At the MACE-MPA-0 (machine-learned potential) level, orthorhombic Sc2ZrO (#65) shows a lowest optical phonon at the zone centre (negative if imaginary) of 137.7 cm⁻¹.

According to r2SCAN+rVV10, Pb4Cd2O4BrCl3 (P1) has a density of 7.099 g/cm³, a mean distance to the nearest neighbour of 2.368 Å, a lattice constant a of 6.446 Å, a lattice constant b of 7.006 Å, a lattice constant c of 7.646 Å and a mean distance from Cl to its 2 nearest neighbours of 2.731 Å.

According to r2SCAN+rVV10, tetragonal Zr4VCN4 (1 1 0) (#107) (d_slab = 6.8 Å) has a work function of 2.61 eV.

At the HISS level, Cr substituting for Ta (6-fold site) in TaN (P-62m) (11.1% Cr) (remark: doubtful: the cells may differ in a second way, such as a distortion that only some of them made, so their differences needn't come from the stated change) shows a net spin moment of the cell of 2.071 μB and a largest spin moment on one atom of 2.412 μB.

At the PBEsol level, tetragonal SrScIn (1 0 0) (#129) (d_slab = 12.3 Å) shows a density of states within about 0.2 eV of the Fermi level of 0.968 states/eV per atom.

According to r²SCAN, Hf_{Ti} in tetragonal TiIr2Ga (#123) (site fraction 1/8) has a lattice constant a of 4.095 Å, a lattice constant c of 3.465 Å, a mean distance from the doped site to its 12 nearest neighbours of 2.800 Å and a change in volume per atom of 1.099 %.

According to PET-OMAD-S (machine-learned potential), monoclinic In2Ga3N3As2 (#8) has a shear modulus (Hill average) of 48.46 GPa, a Young's modulus (Hill average) of 125.7 GPa, a Poisson's ratio (Hill average) of 0.297, a Vickers hardness (empirical estimate) of 7.317 GPa, a longitudinal speed of sound in a polycrystal of 5.176 km/s and a transverse speed of sound in a polycrystal of 2.783 km/s.

At the N12 level, Vac_{Cr}^{×} (site 1 of 3) in orthorhombic V3Cr5 (#65) (V-rich case, periodic cell with 32 atoms) (remark: doubtful: it includes the strain energy of another functional's geometry) shows a defect formation energy of 3.95 eV.